1. gaseous WCl5, name: tungsten pentachloride: G0W0@ωB97X-D3(BJ)//ωB97X-D3(BJ) (remark: not checked against measurements) binding energy of occupied level 7 counted down from the HOMO, degenerate levels counted once 13.4 eV, binding energy of occupied level 8 counted down from the HOMO, degenerate levels counted once 13.9 eV, binding energy of occupied level 9 counted down from the HOMO, degenerate levels counted once 14.3 eV, binding energy of occupied level 10 counted down from the HOMO, degenerate levels counted once 14.5 eV, binding energy of occupied level 11 counted down from the HOMO, degenerate levels counted once 14.7 eV, binding energy of occupied level 12 counted down from the HOMO, degenerate levels counted once 15.3 eV
2. hexagonal La2O3 (P-3m1), Fe on La's site, charge 0, spin 5/2, about C3v symmetry, nucleus: Fe with 4 O at 1.90 to 1.93 Å, part of the defect and with the most spin: PBEsol on HSE06 geometries (remark: transition-metal guests' couplings missed their lab check; the orbital term is left out, and may be large) isotropic ⁵⁷Fe hyperfine coupling constant A<sub>iso</sub> -11.1 MHz, axial component T of the ⁵⁷Fe hyperfine tensor (A∥ = a<sub>iso</sub> + 2T) 0.04 MHz
3. aqueous-phase Si–N bond scission by F⁻/NH<sub>4</sub>⁺ in the SiN_x model cluster Si(OH)F<sub>2</sub>-NHSiH<sub>3</sub>, associative mechanism, 3 additional explicit waters, preformed etchant complex at 1 mol/L: ωB97M-V/SMD//B3LYP-D4 (remark: this method missed its lab check) relative electronic energy of intermediate 3 (adduct, separated reactants as zero) -52.6 kJ/mol, electronic energy of TS4 (Si–N bond cleavage) relative to the separated reactants -48.1 kJ/mol, relative electronic energy of the product complex (separated reactants set to zero) -105.6 kJ/mol
4. InSb (110) surface, otherwise clean, reaction PH3(g) + Cl* → PH2* + HCl(g) (exchange with a surface group; the molecule's H atom bonds to the surface group's Cl atom, and the rest of the molecule stays on the surface) at a surface In atom, next to an H-covered Sb atom, in-plane cell area 1.80 nm²: transition-state theory on r2SCAN+rVV10 (remark: not checked against measurements; the barrier may be largely the molecule's release from another site; the products lie above the transition state; the saddle may be that of another motion) log10 r (r in s⁻¹ per free site), from the gas phase at 1 Torr and 300 °C -1.1, log10 r (r in s⁻¹ per free site), from the gas phase at 1 Torr and 400 °C -0.4, log10 r (r in s⁻¹ per free site), from the gas phase at 1 Torr and 500 °C 0.1, log10 of the rate coefficient in s⁻¹ for crossing the barrier out of the adsorbed state at 300 °C 2.3, log10 of the rate coefficient in s⁻¹ for crossing the barrier out of the adsorbed state at 400 °C 4.0, log10 of the rate coefficient in s⁻¹ for crossing the barrier out of the adsorbed state at 500 °C 5.2
5. amorphous In-Zn oxide (In:Zn = 2:1), O atom (bonded to 3 In; to 3 In and 1 Zn without the defect; 3.84 Å from the defect) at interstitial H (charge -1; as a hydroxyl; nearest metals In at 2.4 Å, In at 2.7 Å, In at 2.7 Å, In at 2.8 Å and Zn at 2.8 Å): LAK on r2SCAN geometries (remark: such values missed their lab check; a learned potential made the glass; the structure isn't a minimum in HSE06; it may ionize in a larger cell; metals trap two of the electrons, and in HSE06 such forms are almost never as stable as charge +1) ¹⁷O quadrupolar coupling constant C_Q -4.15 MHz
6. Sn migration along the Σ5 (210)[001] symmetric tilt grain boundary in fcc Ir: RPBE (remark: the same calculation in r2SCAN missed its lab check) Q ∥ [001] (incl. any defect formation) 2.61 eV, Q ∥ [1-20] (incl. any defect formation) 2.87 eV, activation energy in the easiest direction minus the bulk value -1.01 eV, effective boundary activation energy with segregation, Q<sub>gb</sub> + E<sub>seg</sub>, minus the bulk activation energy (lowest-Q direction) -2.04 eV
7. Al(CH<sub>3</sub>)<sub>2</sub>Cl* dissociation to Al(CH<sub>3</sub>)Cl* and CH<sub>3</sub>* on Al–Ir-terminated IrAl(110) with an adlayer of 3.9 Al atoms nm⁻², in-plane cell area 1.02 nm²: optB88-vdW//rev-vdW-DF2 (remark: the same calculation in rev-vdW-DF2 missed its lab check on clean surfaces' barriers; the saddle is mainly another motion than the bond's breaking; the clean surface's value is doubtful; further bonds break past the saddle) transition-state energy relative to that on the clean surface, both referenced to the gas phase 0.57 eV
8. amorphous-phase Al<sub>3</sub>O<sub>3</sub>N, reaction Al-N + NH3 → Al-NH2 + H-N of one molecule with one Al-N bond, reaction at Al having 1 Al–O and 3 Al–N bonds, cleaving a representative 1.91 Å bond to N that is 4-fold coordinated by Al at 87°, 113° and 114° to the cleaved bond: r2SCAN+rVV10 (remark: barely checked against measurements; a learned potential made the glass; other bonds change too; probably about 0.2 eV too low, to judge by coupled cluster on molecules; the search is unsure in glasses with a metal; the attacked bond doesn't fully break) transition-state energy relative to the gas-phase molecule and pristine glass 3.35 eV